Computed values

When Zn on Bi's site in rhombohedral Bi2Se3 [R-3m] is calculated with r2SCAN+rVV10 with HSE06 band edges + a hydrogenic model with r2SCAN's band mass (remark: spin-orbit coupling matters here, and is left out; this method missed its lab check), the (0/-1) thermodynamic transition level above the valence band edge is 0.00 eV and the (0/-1) thermodynamic transition level below the conduction band edge is 0.81 eV.
We ran DD-RSH-CAM on interstitial As (As<sub>i</sub>) in 4H-SiC (remark: a lower state may be missing; the guest may have taken a host atom's site; this method missed its lab check) and found that its (+2/+1) thermodynamic transition level above the valence band edge is 1.24 eV, its (+2/+1) thermodynamic transition level below the conduction band edge is 2.10 eV, its (+1/0) thermodynamic transition level above the valence band edge is 2.38 eV, its (+1/0) thermodynamic transition level below the conduction band edge is 0.96 eV and its (0/-1) thermodynamic transition level below the conduction band edge is 0.65 eV.
When Sr substituting for Zr (Sr<sub>Zr</sub>) in monoclinic ZrO<sub>2</sub> [P2<sub>1</sub>/c] (net spin 0 μB at charge 0 and 1 μB at charge -1, in a metastable form at charge -1) is calculated with HSE06 (remark: one charge is never the lowest (negative U)), the (0/-1) thermodynamic transition level above the valence band edge is 1.77 eV and the (0/-1) thermodynamic transition level below the conduction band edge is 3.52 eV.
When the N–vacancy pair (N<sub>Ge</sub>–V<sub>Ge</sub>) in α-Ge (in its lowest form at each charge) is calculated with HSE06 (remark: the spin is unsure), the (0/-1) thermodynamic transition level above the valence band edge is 0.18 eV, the pressure coefficient of ε(0/-1) − E<sub>V</sub> is 3 meV/GPa and the linear pressure coefficient of E<sub>CBM</sub> − ε(0/-1) is 49 meV/GPa.
We ran HISS on Pd on Ga's site in CuAu-I ordered InGaAs2 [P-4m2] (net spin 1 μB at charge 0 and 0 μB at charge -1) (remark: this method missed its lab check) and found that its (0/-1) thermodynamic transition level above the valence band edge is 0.44 eV and its (0/-1) thermodynamic transition level below the conduction band edge is 0.51 eV.
We ran dielectric-dependent range-separated hybrid r2SCAN on La-for-Mo substitution in a freestanding 2H-phase MoSe<sub>2</sub> monolayer (remark: such values missed their lab check) and found that its (0/-1) thermodynamic transition level above the valence band edge is 1.22 eV, its (0/-1) thermodynamic transition level below the conduction band edge is 1.21 eV, its (0/-1) transition level referenced to vacuum is -4.76 eV, its (-1/-2) thermodynamic transition level above the valence band edge is 1.99 eV, its (-1/-2) thermodynamic transition level below the conduction band edge is 0.44 eV and its (-1/-2) transition level referenced to vacuum is -3.99 eV.
When an adatom of Pd on free-standing monolayer 1T-ZrSe2 is calculated with dielectric-dependent range-separated hybrid r2SCAN (remark: its spin or shape changed in this method; such values missed their lab check), the (+2/0) thermodynamic transition level above the valence band edge is -0.01 eV, the (+2/0) thermodynamic transition level below the conduction band edge is 1.83 eV and the (+2/0) transition level referenced to vacuum is -6.51 eV.
We ran HSE06 on In substituting for Zn neighboring an O monovacancy (In<sub>Zn</sub>–V<sub>O</sub>) in wurtzite ZnO (in its lowest form at each charge) (remark: the pair may not be bound; its two charges lie on unlike sites or axes; not checked against measurements) and found that its (+3/+1) thermodynamic transition level above the valence band edge is 0.81 eV, its pressure coefficient of ε(+3/+1) − E<sub>V</sub> is -71 meV/GPa and its linear pressure coefficient of E<sub>CBM</sub> − ε(+3/+1) is 87 meV/GPa.